We ran r2SCAN+U on a neutral O vacancy in MnHfO3 (Pba2) and found that its change of the net moment by a vacancy is 0.00 μB.
We ran the study of adsorption in HSE06 (starting from r2SCAN's structures) on the (001) surface plane of Pd4Sb (C2/m) and found that its adsorption energy of H by HSE06 is -0.61 eV, its adsorption energy of S by HSE06 is -0.39 eV and its adsorption energy of H less that of S by HSE06 is -0.22 eV.